Computed values

formula & space group & functional & result \\
\hline
tetragonal HfAgGe$_{2}$ & P4/nmm, no. 129 & GGA-PBEsol & average DOS within approximately ±0.4 eV of the Fermi level 0.393 states/eV per atom \\
tetragonal RbKBrI & P4/mmm, no. 123 & r²SCAN & volume 43.6 A^3/atom \\